Calculated properties

compound	case	method	remark	lowest unoccupied level of the slab (after the step, with any gaseous product gone, relative to vacuum) [eV]
NH₂/H-terminated Si(100)-(2×1) (one of each per dimer, all NH₂ on one side of the row)	etch step (*Si)2(*SiH)Si(NH2) + HF(g) + H2O(g) → (*Si)2SiF(NH2) + *SiH2 + H2O(g) (HF breaking the Si-Si dimer bond, with H2O as the proton's relay), simulation cell of 1.18 nm²	HSE06-D3(BJ)//r2SCAN+rVV10	its k-points omit Γ, so the gap may be too wide	-2.78